Simulation summary

alpha-aluminum(III) oxide, vacancy–carbon defect pair (Vac_Al–C_Al), charge +3, spin 5/2, about C1 symmetry, nucleus: O with 4 Al at 1.86 to 2.07 Å, 2.46 Å from the atom with the most spin; PBEsol on HSE06 geometries; isotropic ¹⁷O hyperfine constant A_iso -2.60 MHz; anisotropic ¹⁷O hyperfine coupling constant b (A∥ = a + 2b) -5.92 MHz; electric quadrupole interaction constant eQV_zz/h of O-17 -1.32 MHz; N↑ − N↓ in the atom's Voronoi cell 0.204 electrons
m-hafnium(IV) oxide, interstitial tungsten (W_i), charge -1, spin 1/2, about C1 symmetry, nucleus: O with 3 Hf at 2.10 to 2.17 Å and 1 W at 2.17 Å, 2.17 Å from the atom with the most spin; HSE06; isotropic ¹⁷O hyperfine constant A_iso -3.16 MHz; anisotropic ¹⁷O hyperfine coupling constant b (A∥ = a + 2b) -2.83 MHz; electric quadrupole interaction constant eQV_zz/h of O-17 -2.16 MHz; asymmetry of the EFG tensor 0.60; N↑ − N↓ in the atom's Voronoi cell 0.019 electrons; N_p↑ − N_p↓ in the atom's PAW sphere 0.008 electrons
alpha-quartz silicon(IV) oxide (P3221), boron–boron defect pair (B_Si–B_Si), charge -1, spin 1/2, about C1 symmetry, nucleus: O with 1 B at 1.43 Å and 1 Si at 1.59 Å, 2.39 Å from the atom with the most spin; PBEsol on HSE06 geometries; isotropic ¹⁷O hyperfine constant A_iso -1.61 MHz; anisotropic ¹⁷O hyperfine coupling constant b (A∥ = a + 2b) -15.9 MHz; electric quadrupole interaction constant eQV_zz/h of O-17 -5.77 MHz; N↑ − N↓ in the atom's Voronoi cell 0.095 electrons
β-Ga2O3 (C2/m), N on O's site next to a vacancy of O, charge 0, spin 1/2, on the O site with 3 Ga at a mean 1.91 Å and the O site with 4 Ga at a mean 2.01 Å, about Cs symmetry, nucleus: O with 3 Ga at 1.84 to 1.96 Å, 3.52 Å from the atom with the most spin, mean of 2 alike; PBEsol on HSE06 geometries (remark: this charge is never the stable one); isotropic ¹⁷O hyperfine constant A_iso -15.6 MHz; anisotropic ¹⁷O hyperfine coupling constant b (A∥ = a + 2b) -1.44 MHz; electric quadrupole interaction constant eQV_zz/h of O-17 5.86 MHz; N↑ − N↓ in the atom's Voronoi cell 0.014 electrons
wurtzite ZnO (P63mc), Cu on Zn's site next to interstitial H, charge +1, spin 1/2, about Cs symmetry, nucleus: O with 4 Zn at 1.97 to 1.98 Å, 5.14 Å from the atom with the most spin; DD-PBE0 on HSE06 geometries; isotropic ¹⁷O hyperfine constant A_iso -1.50 MHz; anisotropic ¹⁷O hyperfine coupling constant b (A∥ = a + 2b) -0.85 MHz; electric quadrupole interaction constant eQV_zz/h of O-17 -0.54 MHz; N↑ − N↓ in the atom's Voronoi cell 0.004 electrons
ordered Hf0.5Zr0.5O2 (Pc), germanium incorporated on the hafnium sublattice (Ge_Hf), polar orthorhombic phase, Hf and Zr in alternate (001) planes, charge +1, spin 1/2, about C1 symmetry, nucleus: O with 2 Hf at 2.05 to 2.13 Å and 1 Zr at 2.17 Å, 4.99 Å from the atom with the most spin; HSE06; isotropic ¹⁷O hyperfine constant A_iso -2.87 MHz; anisotropic ¹⁷O hyperfine coupling constant b (A∥ = a + 2b) -2.92 MHz; electric quadrupole interaction constant eQV_zz/h of O-17 1.16 MHz; asymmetry of the EFG tensor 0.53; N↑ − N↓ in the atom's Voronoi cell 0.016 electrons; N_p↑ − N_p↓ in the atom's PAW sphere 0.015 electrons
indium gallium zinc oxide (InGaZnO4) (P2/m), vacancy–tungsten defect pair (Vac_Zn–W_In), Ga and Zn ordered in rows, charge +2, spin 1/2, on the In site with 6 O at a mean 2.19 Å, about C1 symmetry, nucleus: O with 2 Ga at 1.86 to 2.18 Å and 2 Zn at 2.01 to 2.02 Å, 2.55 Å from the atom with the most spin; DD-PBE0 on HSE06 geometries (remark: not fully relaxed); isotropic ¹⁷O hyperfine constant A_iso -15.0 MHz; anisotropic ¹⁷O hyperfine coupling constant b (A∥ = a + 2b) -14.6 MHz; electric quadrupole interaction constant eQV_zz/h of O-17 -2.74 MHz; N↑ − N↓ in the atom's Voronoi cell 0.081 electrons
monoclinic ZrO2 (P21/c), C on O's site, charge -1, spin 1/2, on the O site with 4 Zr at a mean 2.21 Å, about C1 symmetry, nucleus: O with 4 Zr at 2.16 to 2.25 Å, 2.69 Å from the atom with the most spin; HSE06 (remark: this charge is never the stable one); isotropic ¹⁷O hyperfine constant A_iso -9.01 MHz; anisotropic ¹⁷O hyperfine coupling constant b (A∥ = a + 2b) -4.99 MHz; electric quadrupole interaction constant eQV_zz/h of O-17 -0.74 MHz; asymmetry of the EFG tensor 0.23; N↑ − N↓ in the atom's Voronoi cell 0.031 electrons; PAW-sphere s spin population of the atom 0.001 electrons